First-principles data

crystal  space group  case  functional  remark  result  experiment
CsAgCdTe₂  I-4m2  -  HSE06  -  computed widest gap near the Fermi level 1.806 eV; computed gap between filled and empty levels 1.806 eV  -
BaO  P4₂/mnm  -  HSE06  -  computed widest gap near the Fermi level 2.865 eV; computed gap between filled and empty levels 2.865 eV  BaO (rocksalt, Fm-3m): band gap = 4.0 eV
BaFe₂F₈  C2  point defect V_Fe×, 33-atom cell  HSE06  -  computed widest gap near the Fermi level 1.667 eV; computed gap between filled and empty levels 1.667 eV; net spin moment of the cell 2 μB; largest spin moment on one atom 4.176 μB  -
Ga₄Al₃N₇  R3m  point defect O_N (site 1 of 7), 14.3% O  LDA  -  computed widest gap near the Fermi level 1.022 eV; computed gap between filled and empty levels 0.000 eV  -
PtN₂  Pa-3  point defect Ge_N, 1 in 16  HSE06  doubtful  computed widest gap near the Fermi level 0.963 eV; net spin moment of the cell 0.250 μB; largest spin moment on one atom 0.016 μB  -
ordered W₀.₇₅Mo₀.₂₅Se₂  P-6m2  -  HSE06+D3(BJ)  -  computed widest gap near the Fermi level 1.462 eV; computed gap between filled and empty levels 1.462 eV  -
MgTe  R-3m  -  HSE06+D3(BJ)  -  computed widest gap near the Fermi level 2.822 eV; computed gap between filled and empty levels 2.822 eV  MgTe (zincblende, F-43m): band gap = 3.4 eV (direct, low temperature)
Ag₂S₂O₇  P-1  -  DSH  -  computed widest gap near the Fermi level 6.275 eV; computed gap between filled and empty levels 6.275 eV  -